First-principles data

Compound, System, Functional, Remark, ¹⁷O quadrupolar coupling constant C_Q [MHz]
low-density amorphous InGaZnO4 (5.24 g/cm³), "O atom (bonded to 1 Ga and 2 Zn at 1.86 to 1.95 Å), pristine, quenched model 2", r2SCAN with semicore states, such values missed their lab check; a learned potential made the glass, -3.36